First-principles data

PET-MAD-S 1.6+D3(BJ) (machine-learned potential) predicts that orthorhombic Li2CdSiSe2Te2 (Fmm2, orthorhombic) has a volume of 26.3 Å³ per atom.
TM gives MgZnGe2As4 (I-4) an electron effective mass of 0.06 electron masses.
r2SCAN+rVV10 predicts that monoclinic YGaI4 (C2/m, monoclinic) has a lowest optical phonon at the zone centre (negative if imaginary) of 35.91 cm⁻¹.
DFT (r2SCAN) gives CsRbV2N4 (F-43m) (remark: doubtful: two programs disagree under PBEsol) a mean electronic relative permittivity of 12.70 and a long-wavelength refractive index (mean over directions) of 3.563.
MACE-MPA-0+D3(BJ) (machine-learned potential) gives rhombohedral Au2SnGeBr6 (R-3, rhombohedral) (remark: without LO-TO splitting) a highest zone-center phonon of 158 cm⁻¹.
DFT (r2SCAN) gives monoclinic InCl2Br (C2/m, monoclinic) (remark: doubtful: it includes the strain energy of another functional's geometry) a formation energy of -1.32 eV per atom.
r2SCAN+rVV10 predicts that tetragonal Sc2MnAgC (P4/mmm, tetragonal) (uniaxially strained by +0.5% along [001]) has a magnetic moment of 0.00 μB per atom.
DFT (PBEsol) gives tetragonal LiBaBi (P4/nmm, tetragonal) (remark: doubtful: the gap is so narrow that the bands may be crossed or inverted) a calculated band gap of 0.11 eV.